| compound | space group | functional | effective mass of electrons [m_0] |
|---|---|---|---|
| Al3AsSb2 | P3m1, #156 | WC | 0.09 |
| Fr2AsOCl5 | I4mm, #107 | r2SCAN+D3(BJ) | 0.86 |
| LiInSeS | I2_12_12_1, #24 | HSE | 0.27 |
| Na2GeTeO6 | R-3, #148 | GGA-PBEsol | 0.70 |